{"formula": "CuIn4AlSe8", "sg": "P-42m", "xc": "PBEsol", "remark": "doubtful: the gap is so narrow that the bands may be inverted", "hole effective mass (harmonic mean over directions) [m_e]": 0.231}
{"formula": "Ba2MgF6", "sg": "I4/mmm, No. 139", "xc": "HLE17", "remark": "doubtful", "hole effective mass (harmonic mean over directions) [m_e]": 4.609}
{"formula": "SrCaO4", "sg": "P2/c, No. 13", "xc": "mTASK", "hole effective mass (harmonic mean over directions) [m_e]": 1.698}
{"formula": "BeZn3S4", "sg": "P-43m", "xc": "PBEsol+D3(BJ)", "hole effective mass (harmonic mean over directions) [m_e]": 0.460, "Hill-averaged shear modulus G_H [GPa]": 40.12, "modulus of elasticity (Hill average) [GPa]": 104.5, "stiffness matrix element C11 [GPa]": 121.8, "stiffness matrix element C12 [GPa]": 71.29, "stiffness matrix element C44 [GPa]": 54.72}